First-principles data

compound & symmetry & functional & result \\
\hline
Tl$_2$AgSbBr$_6$ & No. 14 & r2SCAN+rVV10 & computed spin-orbit-corrected direct band-gap energy 2.03 eV \\
BaAuP & No. 198 & r2SCAN+rVV10 & average partial charge on barium by Bader partitioning 1.30 e; average partial charge on gold by Bader partitioning -0.55 e; average partial charge on phosphorus by Bader partitioning -0.76 e \\
HfPtZn$_2$ & No. 63 & r2SCAN & principal component of the electric field gradient at the hafnium site -10.1 ×10²¹ V/m²; hafnium electric field gradient (EFG) asymmetry parameter 0.76; modulus of the hafnium nuclear quadrupole coupling e²Qq/h 821 MHz; highest-frequency Hf NQR line 165 MHz; principal component of the electric field gradient at the zinc site 1.43 ×10²¹ V/m²; zinc electric field gradient (EFG) asymmetry parameter 0.45 \\
SrCo$_2$N$_2$ & No. 72 & r2SCAN & nearest-neighbour bond length d(Co–N) 1.76 Å; nearest-neighbour bond length d(Sr–N) 2.78 Å \\
ZnTiSb$_2$O$_6$ & No. 1 & r2SCAN & Pugh ratio (K/G) 2.10; longitudinal sound velocity 4.21 km s⁻¹; v$_t$ 2.27 km s⁻¹; average speed of sound 2.53 km s⁻¹; Debye characteristic temperature 316 K; minimal lattice thermal conductivity (k$_{min}$) 0.85 W/mK \\
CaAu$_3$Al$_7$ & No. 167 & r2SCAN & elastic shear modulus 48.9 GPa; Young's modulus 126 GPa; Poisson's coefficient ν 0.29; theoretical density 6.86 g/cm^3; hydrostatic bulk modulus 101 GPa; universal anisotropy factor A$_U$ 0.37 \\
Pd$_2$In$_2$Sn & No. 59 & r2SCAN & interband contribution to ε$_2$ at 3 eV 11; interband contribution to ε$_2$ at 5 eV 6.5 \\
C$_{31}$H$_{41}$ClCuN$_5$O & No. 1 & r2SCAN+rVV10 & 2p orbital population per C atom (occupied states) 2.7; carbon 2p band centre (filled states only, valence band top at zero) -6.17 eV; 2p orbital population per O atom (occupied states) 4.7; oxygen 2p band centre (filled states only, valence band top at zero) -4.49 eV; 3p orbital population per Cl atom (occupied states) 5.7; chlorine 3p band centre (filled states only, valence band top at zero) -3.14 eV \\
SiH$_2$Br$_2$ & No. 43 & r2SCAN+rVV10 & hole mass parallel to the c-axis 2.1 m_e; effective hole mass parallel to b 3.4 m_e; effective mass of holes in the a direction 3.7 m_e \\
Sr2CoRu3Si4 & P-4m2 & r2SCAN & DOS at the Fermi level 0.56 per eV per atom \\
Ca$_2$Pd$_2$In & No. 65 & r2SCAN & free-carrier plasma energy without interband screening 5.37 eV; lowest bare plasma energy over all polarisations 4.82 eV; ħω of the lowest plasmon 10.24 eV; −ε′/ε″ (633 nm) 0.40; solar-weighted absorptance of an optically thick sample 37 %; luminous transmittance of a 10 nm thick film 37 % \\
CuUBr$_6$ & No. 5 & r2SCAN+U+rVV10 & volume per atom 31.0 Å³ per atom \\